Q: What does r2SCAN+rVV10 give for the band of the Si-Cl stretch of Cl bonded to Si (one mode per cell) at the reacting site before the step Cl* + H* → HCl(g) (at neighbouring atoms of two dimers in one row (Si-Cl and Ge-H)) on 2×1 Si(001) surface (clean except at the reaction site) (lateral cell size 2.4 nm²)?
A: The harmonic frequency is 525 cm^-1 and the harmonic wavenumber after deuteration (H → D) is 525 cm^-1.

Q: What does r2SCAN+rVV10 give for the band of the bend of OH bonded to Hf and Si (mixed with the Si-O stretch of OH bonded to Si; bend of OH bonded to Si; 2 modes per cell) at the reacting site before the step Hf-O-H* + Zr(NMe2)4 → Hf-O-Zr(NMe2)3* + HNMe2 (earlier: HfCl4 binds at O-H and loses Cl as HCl, then H2O replaces the grafted group's Cl with OH, releasing HCl (three times)) on α-cristobalite SiO2(101) surface with 4.9 single silanol groups per nm² (lateral cell size 1.6 nm²) (remark: such values missed their lab check in r2SCAN+rVV10)?
A: The harmonic freq. (intensity-weighted avg.) is 1005 cm^-1.

Task: estimate the r2SCAN+rVV10 result for the band of the symmetric C-H stretch of CH3 bonded to O (one mode per cell) at the reacting site after the step MeOH → OMe* + H* (MeOH dissociates at a bond to H) on Ru(0001) covered by a quarter monolayer of hcp-hollow O in a (2×2) structure (lateral cell size 1.0 nm²) (remark: such values missed their lab check in r2SCAN+rVV10; the product may have lower forms).
Answer: harmonic frequency 3007 cm^-1, fundamental frequency in the Morse oscillator model 2877 cm^-1 and harmonic wavenumber after deuteration (H → D) 2149 cm^-1

Task: estimate the r2SCAN+rVV10 result for a loss peak (mostly the bend of OH bonded to Ga and In; the higher in wavenumber of 2 such) in the infrared difference spectrum (after less before, reacting groups only, field normal to the surface, 20 cm-1 line width) of the step O-H* + O-WF5* → (O)2WF4* + HF (earlier: WF6 binds at O-H and loses F as HF) on amorphous InGaZnO4 with 6.9 OH per nm² (1.2 nm² cell) (remark: such values missed their lab check in r2SCAN+rVV10; one small patch, and a learned potential made the glass; the product may have lower forms).
Answer: harmonic frequency 1112 cm^-1

Task: estimate the PBEsol at r2SCAN's lattice result for the Fe–Li complex (Fe_Ga–Li_i) in gallium nitride (charge 0, Cs symmetry, local vibrational mode: the highest of 6).
Answer: harmonic vibrational frequency 773 cm^-1

Task: estimate the r2SCAN+rVV10 result for the band of the symmetric Si-C stretch of CH3 bonded to Si (one mode per cell) at the reacting site after the step N-H* + SiMe3(NMe2) → N-SiMe3* + HNMe2 on amorphous Si3N4 with 4.3 NH2 and 4.3 NH per nm² (1.2 nm² cell) (remark: such values missed their lab check in r2SCAN+rVV10; one small patch, and a learned potential made the glass; the product may have lower forms; less sure, as it couples to atoms that were held).
Answer: harmonic frequency 642 cm^-1 and harmonic wavenumber after deuteration (H → D) 572 cm^-1

Task: estimate the RPBE at r2SCAN's lattice result for the N–Sn complex (N_O–Sn_Hf) in baddeleyite-type hafnium oxide (charge +2, at a 3-fold site of O, C1 symmetry, local vibrational mode: the only one, mainly a stretch of O-N) (remark: its lab check passed, but had no case like this).
Answer: harmonic vibrational frequency 956 cm^-1